DFT results

In the lab, RbBH4 (Fm-3m) shows a bulk modulus of 14.5 GPa. Within optB86b-vdW, cubic rubidium borohydride in F$\bar{4}$3m is found to have a bulk modulus B of 15 GPa.